tetragonal Sr₂CoOsO₆ was studied in r²SCAN, where its mean absorption of a small sphere in water from 700 to 1350 nm equals 10.6 μm² per μm³ and its mean absorption of a small sphere in water from 400 to 700 nm equals 10.4 μm² per μm³.
Ti₂ON (No. 123) was studied in r²SCAN, where its mean absorption of a small sphere in water from 700 to 1350 nm equals 1.44 μm² per μm³ and its mean absorption of a small sphere in water from 400 to 700 nm equals 47.1 μm² per μm³.